First-principles data

Q: What does DFT (r2SCAN) give for the cesium indium oxide CsInO<sub>2</sub> (R-3m)?
A: The E<sub>form</sub> is -1.63 eV/atom.

Task: estimate the DFT (r2SCAN) result for GdNi<sub>3</sub>Al<sub>2</sub> intermetallic (P6/mmm).
Answer: E<sub>form</sub> -0.56 eV/atom

Q: What does r2SCAN+rVV10 give for the silver tin telluride Ag<sub>2</sub>SnTe<sub>2</sub> (P6<sub>3</sub>/mmc)?
A: The E<sub>form</sub> is -0.13 eV/atom.

Q: What does DFT (r2SCAN) give for BaGe<sub>2</sub>As<sub>2</sub> (P4<sub>2</sub>mc)?
A: The E<sub>form</sub> is -0.62 eV/atom.

Task: estimate the HSEsol result for the cesium silver chloride Cs<sub>2</sub>AgCl<sub>4</sub> (P4/mmm).
Answer: E<sub>form</sub> -1.44 eV/atom

Task: estimate the DFT (r2SCAN) result for the hafnium zirconium lead carbide Hf<sub>3</sub>Zr<sub>2</sub>Pb<sub>2</sub>C<sub>4</sub> (R-3m).
Answer: E<sub>form</sub> -0.83 eV/atom

Q: What does r2SCAN+rVV10 give for cubic AlCl₆Cs₃ (#225)?
A: The E<sub>form</sub> is -2.17 eV/atom.

Task: estimate the DFT (r2SCAN) result for hexagonal NTlZr₂ (#194).
Answer: E<sub>form</sub> -1.12 eV/atom